DFT results

crystal  symmetry  system  functional  remark  result
polar orthorhombic (Pca21) Hf0.5Zr0.5O2 with La on 3.12% of the cation sites, Gd on 3.12% of the cation sites and compensating vacancies on 1.56% of the O sites  -  stress-free, one quasi-random Hf15Zr15LaGdO63 cell, uniform polarization reversal through the tetragonal structure  r2SCAN+rVV10  -  mean travel of the anions relative to the cations 0.528 Å; effective charge of an anion over its travel -1.96 e
uncoated RuAl(110) substrate  -  ordered monolayer of the thiol C11H25NS (R-SH → RS* + ½ H2, R = 11-aminoundecyl), 3.19 molecules per nm², 2 per cell  rev-vdW-DF2  this kind of calculation missed its lab check; r2SCAN+rVV10's magnetism here may be an artefact  monolayer thickness (from the uncoated surface's top atom to the molecules', not counting H) 10.3 Å
WC  P-6m2  interstitial Ga  DFT-r2SCAN  -  Bader charge of Ga 0.32 e; magnetic moment of Ga 0 μB; relaxation volume 15.7 Å³; shortest Ga-C distance 1.86 Å; shortest Ga-W distance 2.35 Å
amorphous Ga-Zn-O with Ga:Zn = 1:5  -  O atom (bonded to 1 Ga and 3 Zn at 1.82 to 2.10 Å), defect-free, quenched sample 5  DFT-r2SCAN  such values missed their lab check; a learned potential made the glass  quadrupole coupling C_Q of ¹⁷O 3.66 MHz; field-gradient asymmetry η 0.32